DFT results

## titanium disilicide (TiSi2) in Cmcm, orthorhombic, Br interstitial migration, resting state: Br_Si + kicked-out Si
DFT (r2SCAN) results
remark: not checked against measurements; the lowest interstitial has a host atom off its site, which may take a high barrier to reach; the small cell strains the saddle, raising its energy; the barrier for three-dimensional diffusion is at rougher settings; one hop wasn't confirmed by a DFT saddle, so a barrier may be higher; a lower path may have been missed; reaching this path from the most stable site may cost more
migration barrier for diffusion in three dimensions (without zero-point energy): 2.13 eV
migration barrier for diffusion in three dimensions (with zero-point energy): 2.13 eV

## palladium silicide (Pd2Si) in P-62m, hexagonal, He interstitial migration
r2SCAN+rVV10 on rescaled r2SCAN geometries results
remark: not checked against measurements
migration barrier for diffusion in three dimensions (without zero-point energy): 2.03 eV
migration barrier for diffusion in three dimensions (with zero-point energy from r2SCAN): 2.03 eV

## Mo3Al in Pm-3n, B migration by the interstitial mechanism
RPBE on rescaled r2SCAN geometries results
remark: not checked against measurements
migration barrier for diffusion in three dimensions (without zero-point energy): 0.57 eV
migration barrier for diffusion in three dimensions (with zero-point energy from r2SCAN): 0.53 eV

## osmium (Os) in P6_3/mmc, hexagonal, N interstitial migration
RPBE on rescaled r2SCAN geometries results
remark: the same calculation in r2SCAN missed its lab check on diffusivities; reaching this path from the most stable site may cost more
migration barrier for diffusion in three dimensions (without zero-point energy): 1.58 eV
migration barrier for diffusion in three dimensions (with zero-point energy from r2SCAN): 1.53 eV